Computed values

## a-GaZnO (Ga:Zn = 5:1), O atom (of those within 4 Å) whose 1s level changes most at an O vacancy (charge +2)
r²SCAN with a full core hole results
remark: such values missed their lab check; a learned potential made the glass; some sites include a lasting rearrangement of the glass
onset of the O K-edge absorption (where the cross-section reaches 0.25 Mb, with 1 eV broadening, calibrated to ZnO's measured peak, mean over 35 sites): 532.65 eV
onset of the O K-edge absorption (where the cross-section reaches 0.25 Mb, with 1 eV broadening, calibrated to ZnO's measured peak, lowest of 35 sites): 531.38 eV
onset of the O K-edge absorption (where the cross-section reaches 0.25 Mb, with 1 eV broadening, calibrated to ZnO's measured peak, highest of 35 sites): 533.57 eV
scatter (1σ) of the onset of the O K-edge absorption (over 35 sites): 0.44 eV
onset of the O K-edge absorption (where the cross-section reaches 0.25 Mb, with 1 eV broadening, calibrated to ZnO's measured peak, mean over the 6 sites where it's bonded to 2 Ga and 1 Zn): 532.57 eV
onset of the O K-edge absorption (where the cross-section reaches 0.25 Mb, with 1 eV broadening, calibrated to ZnO's measured peak, mean over the 20 sites where it's bonded to 3 Ga): 532.76 eV

## hydroxylated wurtzite ZnO(0001), with 5.6 bridging OH per nm², Si atom (bonded to 3 H and Si, and to O of the surface) of intact adsorbed Si2H6, coverage 0.92 per nm²
PBEsol ΔSCF on r²SCAN+rVV10 geometries results
remark: not checked against measurements; the slab has an unscreened polarization field; at best metastable, as a reacted form is lower; a bond of the surface opens
core-level Si 2p3/2 binding-energy shift (relative to Si bonded to 3 H and Si in gaseous Si2H6): -2.52 eV

## interstitial H in amorphous In-Sn-Zn-O with an In:Sn:Zn atomic ratio of 1:1:1, 150-atom sample no. 2
HSE06 + transition-state theory with r²SCAN prefactors results
remark: a learned potential made the glass; the activation energy is too high, to judge by measurements on In-Ga-Zn oxides
log10 of the defect's diffusivity in cm²/s (charge +1, at 100 °C): -19.9
log10 of the defect's diffusivity in cm²/s (charge +1, at 200 °C): -16.3
log10 of the defect's diffusivity in cm²/s (charge +1, at 300 °C): -13.9
log10 of the defect's diffusivity in cm²/s (charge +1, at 400 °C): -12.2

## Zn at the Rh(111)/α-Al₂O₃(0001) coincidence interface with Al-terminated α-Al₂O₃, substituting for Rh 3.2 Å from the interface plane, one solute atom per 0.75 nm², matched at 3:1 surface cells, rotated by 30°, Al2O3 strained by -2.2% and -2.2%
r2SCAN meta-GGA results
remark: not checked against measurements; an idealized interface, with no sites tried inside the Al2O3; the cell's two interfaces act on each other across the thin layer; the host has moments that may be an artifact
segregation energy from a substitutional site in bulk Rh (negative if bound): -0.28 eV

## clean Ta(110), ordered monolayer of the sulfonic acid C12H26O3S (R-SO3H → RSO3* + ½ H2, R = dodecyl), 4.35 molecules per nm², 1 per cell
optB88-vdW on rev-vdW-DF2 geometries results
remark: not checked against measurements; noisy by about 0.05 eV
work function of the uncoated surface: 4.99 eV

## otherwise clean InN(101̄0) surface, reaction OH* + H* → O* + H2(g) (elimination from an adsorbed fragment; the group's H leaves with the other site's H) at two bonded surface atoms (In-OH and N-H), 1.61 nm² cell
r²SCAN+rVV10 results
remark: not checked against measurements; its electronic state is in doubt; the path's product lies well above the lowest; the surface rearranged as it relaxed
reaction energy (to the adsorbed products, before desorption): 4.57 eV
desorption energy of the gaseous product: 0.11 eV

## TS(SiF₄ + SiHCl₃ → SiCl₃SiF₃ + HF, gas-phase silylation), singlet path
ωB97X-D3(BJ) results
Si-F distance (breaking bond): 1.86 Å
Si-F Mayer bond order (breaking bond): 0.62
H-Si distance (breaking bond): 1.84 Å
H-Si Mayer bond order (breaking bond): 0.32
Si-Si distance (forming bond): 2.60 Å
Si-Si Mayer bond order (forming bond): 0.57

## 4H-silicon carbide, pair made of a beryllium-on-silicon substitution and a vanadium-on-silicon substitution, in its lowest form at each charge
HSE06 hybrid DFT results
remark: not checked against measurements
lowest principal value of the elastic dipole (positive if it expands the crystal) (charge -1, Fermi level at the valence band top): -1.3 eV
middle principal value of the elastic dipole (positive if it expands the crystal) (charge -1, Fermi level at the valence band top): 1.3 eV
highest principal value of the elastic dipole (positive if it expands the crystal) (charge -1, Fermi level at the valence band top): 3.3 eV

## boundary diffusion of B along the commensurate (coincidence) Ir(111)/3C-SiC(111) interface, Si termination, matched at 4:3 surface cells, rotated by 30°, SiC strained by 1.9% and 1.9%
r2SCAN meta-GGA results
remark: this method missed its lab check; an idealized interface
energy of the substitutional B above the most stable state of B there: 1.15 eV
energy of the interstitial B above the most stable state of B there: 0.00 eV

## B20 CoSi(001) / 4 atomic planes of hcp Ru(0001) / B20 CoSi(001) junction, listed from the bottom up, matched at 5:15:5 surface cells, strained by up to 1.7%, each crystal's close-packed rows turned from the last one's by 3° then 3°
r2SCAN meta-GGA results
remark: this method missed its lab check; an idealized interface
work of adhesion (between the lower CoSi and the Ru): 3.58 J/m²

## B_C defect near the polar-face SiO₂/4H-SiC interface, 3.8 Å into the 4H-SiC from interface 1, the Si face, (0001), of 4H-SiC against SiO2
TASK results
remark: one site in one model; shallow levels aren't counted
stable charge with the Fermi level at the VBM of 4H-SiC: 0.00 e
stable charge with the Fermi level at the CBM of 4H-SiC: -1 e

## gas-phase protolysis Sc(MeCp)3 + HCOOH → Sc(HCOO)(MeCp)2 + MeCpH, MeCpH: 1-methylcyclopentadiene
PBE0-D3(BJ)//ωB97X-D3(BJ) results
remark: the same calculation in ωB97M-V missed its lab check on activation energies
activation enthalpy at 298 K (from separated reactants, singlet path): -54.9 kJ/mol

## gaseous S(O)H2, name: dihydridooxosulfur
binary-encounter-Bethe (BEB) theory on G0W0 levels//ωB97X-D3(BJ) results
remark: not checked against measurements
electron energy at the peak of the ionization cross section: 79 eV

## monoclinic hafnium oxide, pair made of a niobium-on-hafnium substitution and a zirconium-on-hafnium substitution, charge 0, spin 1/2, about C1 symmetry, nucleus: O with 1 Nb at 2.04 Å, 1 Zr at 2.04 Å and 1 Hf at 2.14 Å, 2.04 Å from the atom with the most spin
r²SCAN on HSE06 geometries results
remark: the sign means little, as η is near 1
quadrupole coupling eQVzz/h of ¹⁷O: -1.25 MHz

## bare Mo(110), C atom (in C5H5Co; bonded to H, 2 C and Co; one of 5 alike) of the adsorbed product of the step Co(C5H5)(CO)* → Co(C5H5)* + CO* (earlier: CoCp(CO)2 dissociates at its bond to CO), coverage 0.89 per nm²
r²SCAN ΔSCF on r²SCAN+rVV10 geometries results
remark: not checked against measurements; the product may have lower forms
initial-state part of the C 1s shift (relative to C bonded to H, 2 C and Co in gaseous CoCp(CO)2, after adding the adsorbate-free surface's work function): 0.20 eV

## gas-phase dissociative electron attachment e⁻ + ScCl2(NHtBu) → ScCl2⁻ + NHtBu
CCSD(T)//ωB97X-D3(BJ) results
remark: not checked against measurements; spin-contaminated
thermochemical threshold energy at 0 K: 2.85 eV

## F out-diffusion at the Si/Ti-terminated TiSi(210) surface, axes b < c < a, the most weakly bound atom of an adsorbed layer of 5.1 F atoms/nm² (5 per cell), with the others left on the surface, from its most stable site up to 2.15 Å deep to that on the surface
rev-vdW-DF2 + harmonic transition-state theory results
remark: not checked against measurements
log10 of the rate constant in s⁻¹ (200 °C): 8.9
log10 of the rate constant in s⁻¹ (300 °C): 9.6
log10 of the rate constant in s⁻¹ (400 °C): 10.1

## the aqueous cleavage of the Si-N bond of Si(NH2)(OH)2-N(SiH3)2 (a cluster model of silicon nitride) by F⁻ with NH4⁺, 3 further explicit waters, etchant at 1 mol/L, its parts already together, associative path
B3LYP-D4/C-PCM results
remark: this method missed its lab check; ωB97M-V's Si-N barriers are far below those from measured etch rates
Gibbs energy rise at 25 °C (between the two points that set ωB97M-V's barrier): 52.4 kJ/mol

## SiH₃CH₃(ads) → CH₃(ads) + SiH₃(ads) on Si-terminated WSi₂(112) (tetragonal phase) precovered with 8.0×10¹⁴ Cl atoms/cm², 1.24 nm² cell
harmonic transition-state theory on optB88-vdW//rev-vdW-DF2 results
remark: the same calculation in rev-vdW-DF2 missed its lab check on clean surfaces' barriers; the layer has a lower arrangement that the search missed; the surface itself rearranges; counts from the reactant's rearranged layer; the top may be too high, as its layer is in a higher form than the reactant's; may include a further rebuilding of the surface; only an estimate, as no saddle converged
log10 of the reaction probability per collision from the gas (300 °C, if the layer doesn't block it): -29.4

## alpha-alumina (R3̄c), pair made of a carbon-on-aluminum substitution and a silicon-on-aluminum substitution, charge -1, spin 1/2, about C1 symmetry, nucleus: O with 1 C at 1.43 Å and 3 Al at 1.92 to 2.07 Å, 1.43 Å from the atom with the most spin
HSE06 hybrid DFT results
principal ¹⁷O hyperfine value (smallest in size): -5.15 MHz
principal ¹⁷O hyperfine value (middle in size): -7.84 MHz
principal ¹⁷O hyperfine value (largest in size): -39.9 MHz
core-polarization part of the isotropic ¹⁷O hyperfine coupling: 6.38 MHz

## added argon atom in amorphous WN, in one cell, at the highest saddle of the easiest endless path, with nearby atoms W 2.22, N 2.35, N 2.41, W 2.47, N 2.54 Å away, without zero-point energy
r2SCAN meta-GGA results
remark: not checked against measurements; a most stable site has a host atom moved to another place, and a lower one may have been missed; for H in metallic glasses such barriers are mostly above the measured ones; a learned potential made the glass
activation energy of diffusion: 4.87 eV

## [RhCl(CO)₂]2 + CH₃OH thermal ALD of Rh on an Rh(100) substrate, doses: 10 Pa for 2 s then 100 Pa for 10 s, with 5 s purges
a mean-field microkinetic model on rev-vdW-DF2 (worse than guessing on published processes) results
remark: this model missed its lab check; the model has no sink for the precursor's carbon, so any that stays limits growth; by-products leave only because the model's crowding weakens their binding; unlimited, CVD-like growth from an endless supply of gas
net Rh growth per cycle (200 °C): 0.41 atoms/nm²
net Rh growth per cycle (300 °C): 78 atoms/nm²

## V_O in TaN(001)/a-SiO₂/TaN(001) with 4.0 additional O/nm², 5.8 Å from the electrode's outer plane at interface 2, in the amorphous SiO2, at a site bonded to 2 Si, 8.0×10¹³ per cm²
r2SCAN meta-GGA results
remark: one site in one model
charge state at the electrode's Fermi level: 0.00 e
shortest distance across the vacancy, Si-Si: 2.34 Å

## CO adsorbed on bare Si(111), with adatoms and rest atoms (2×2), coverage 0.65 per nm², intact
rev-vdW-DF2//r²SCAN+rVV10 results
remark: the same calculation in r2SCAN+rVV10 missed its lab check; at best metastable, as a reacted form is lower in r2SCAN+rVV10
adsorption energy (negative if bound): -0.19 eV